Formula, Case, Method, Remark, "Most negative segregation energy among the sites, from the most stable site in bulk Cu (negative = attractive) [eV]"
Mg at the Σ11 (113)[1-10] STGB in fcc Cu, 1.18 solute atoms per nm², PBEsol, the same calculation in r2SCAN missed its lab check, -0.26